Simulation summary

Task: estimate the PET-OMat-S (machine-learned potential) result for La$_{3}$Cu (Imm2, orthorhombic).
Answer: E$_{form}$ -0.03 eV/atom

Task: estimate the AM05 result for HgCd$_{5}$S$_{4}$Te$_{2}$ (P3m1, trigonal).
Answer: E$_{form}$ -0.43 eV/atom

Task: estimate the OFR2 result for UAuP$_{2}$ (I4/mmm, tetragonal) (remark: doubtful: it includes the strain energy of another functional's geometry).
Answer: E$_{form}$ -0.52 eV/atom

Task: estimate the LDA result for FeCo$_{3}$Ge (Cmcm, orthorhombic) (remark: doubtful: it includes the strain energy of another functional's geometry).
Answer: E$_{form}$ -0.07 eV/atom

Q: What does PBEsol give for GdRhP (I4$_{1}$md, tetragonal)?
A: The E$_{form}$ is -1.30 eV/atom.

Q: What does rev-vdW-DF2 give for Nb$_{2}$SnMoSe$_{8}$ (Pmm2, orthorhombic)?
A: The E$_{form}$ is -0.54 eV/atom.

Q: What does PBEsol give for Pd$_{3}$Mg (I4/mmm, tetragonal)?
A: The E$_{form}$ is -0.45 eV/atom.

Task: estimate the rev-vdW-DF2 result for AuS (P2$_{1}$/c, monoclinic).
Answer: E$_{form}$ -0.10 eV/atom

Q: What does r2SCAN-L give for tetragonal YSi$_{2}$ (remark: doubtful: it includes the strain energy of another functional's geometry)?
A: The E$_{form}$ is -0.50 eV/atom.

Q: What does BEEF-vdW give for ScNi$_{2}$InN (P4/mmm, tetragonal)?
A: The E$_{form}$ is -0.33 eV/atom.

Task: estimate the PBEsol result for PbMgS$_{2}$ (Pmmn, orthorhombic).
Answer: E$_{form}$ -0.90 eV/atom

Task: estimate the rVV10 result for C$_{5}$H$_{8}$NO$_{3}$PTe (P2$_{1}$/c, monoclinic).
Answer: E$_{form}$ -0.52 eV/atom

Task: estimate the LDA result for ZrMnRh$_{2}$ (P4/mmm, tetragonal) (remark: doubtful: it includes the strain energy of another functional's geometry).
Answer: E$_{form}$ -0.43 eV/atom

Task: estimate the BEEF-vdW result for Fe3PtPdNi7 (Pmmm) (remark: doubtful: it includes the strain energy of another functional's geometry).
Answer: E$_{form}$ -0.06 eV/atom

Task: estimate the LDA result for Co$_{5}$Al (P4/mmm, tetragonal).
Answer: E$_{form}$ -0.09 eV/atom

Q: What does optPBE-vdW give for InBiSe$_{2}$ (P4/mmm, tetragonal)?
A: The E$_{form}$ is -0.35 eV/atom.

Task: estimate the r²SCAN result for Cu$_{3}$AgPb$_{2}$S$_{4}$Se$_{2}$ (P1, triclinic).
Answer: E$_{form}$ -0.28 eV/atom

Task: estimate the PBEsol result for HgZn$_{3}$S$_{4}$ (Amm2, orthorhombic) (Ima2 site ordering).
Answer: E$_{form}$ -0.63 eV/atom

Task: estimate the r²SCAN result for Cs4RhO4 (C2/m).
Answer: E$_{form}$ -1.31 eV/atom

Q: What does PET-MAD-S 1.6 (machine-learned potential) give for ZrIrPb (P$\bar{6}$2m, hexagonal)?
A: The E$_{form}$ is -0.47 eV/atom.

Task: estimate the MS2 result for VSi (P213).
Answer: E$_{form}$ -0.37 eV/atom

Q: What does MACE-MPA-0 (machine-learned potential) give for MnPd$_{2}$In (I4/mmm, tetragonal) (remark: doubtful: it relaxed to a cell whose proportions differ from the given one's by over 8%)?
A: The E$_{form}$ is -0.42 eV/atom.

Task: estimate the PBEsol result for MgTiIrAl (F$\bar{4}$3m, cubic).
Answer: E$_{form}$ -0.63 eV/atom

Task: estimate the mBEEF result for Fe$_{4}$As$_{5}$O$_{13}$ (P$\bar{1}$, triclinic) (remark: not the ground state; doubtful: it includes the strain energy of another functional's geometry).
Answer: E$_{form}$ -1.49 eV/atom